DFT results

Crystal  Space group  Method  Remark  ΔHf [eV atom⁻¹]
Mo₂B₃  Imm2  HSE06  -  -0.4
Ti₂Ir  I4/mcm  r2SCAN+SOC  -  -0.6
Pb₅HgSe₃Te₃  P3m1  PBEsol  -  -0.4
Na₂TlPS₄  I4̄2m  PET-OMat-S (machine-learned potential)  -  -0.7
NaAlSi  P-6m2  PBEsol  -  0.1
CaAlGa₃  I4̄m2  HSE06  doubtful: it includes the strain energy of another functional's geometry  -0.4
CuSn  P6/mmm  r2SCAN  -  0.1
Ge₃Si  R3̄m  r2SCAN  -  0.0
La₃AlS  Pm3̄m  PBEsol  -  -0.8
NaPtPS4  I4/mcm  LDA  doubtful: it includes the strain energy of another functional's geometry  -0.6
W4Ru  I4/m  MS-PBEl  doubtful: it includes the strain energy of another functional's geometry  0.1
Cd₃Zn₂Se₄Te  Imm2  HSE06  -  -0.7